1. Ga7AlSb4As4 [P2]: G0W0@r2SCAN, with spin-orbit coupling where it matters, averaged at 300 K, over all directions avg. mh* at the G0W0 level 0.36 m0
2. Mg2InSbTe2 [P3m1], start: r²SCAN, carriers: holes: G0W0@r2SCAN, with spin-orbit coupling where it matters, averaged at 300 K, over all directions avg. mh* at the G0W0 level 0.22 m0